Calculated properties

ZnSiN2 in R3m, #160 / PET-OMAD-S+D3(BJ) (machine-learned potential) / G_Hill 95.66 GPa / isotropic Young's modulus in the Voigt–Reuss–Hill (VRH) scheme 245.9 GPa / elastic stiffness c11 343.7 GPa / elastic stiffness c12 117.6 GPa / elastic stiffness c13 102.6 GPa / elastic stiffness c33 387.0 GPa
CaCu5-type SrCu5 in P6/mmm, +1.5% biaxial strain in the (0001) plane / r²SCAN / density of states within about 0.2 eV of the Fermi energy 0.432 states/eV per atom / energy difference ΔE with respect to the unstrained lattice 2.974 meV/atom / ⟨σ∥⟩ (tension positive) 1.986 GPa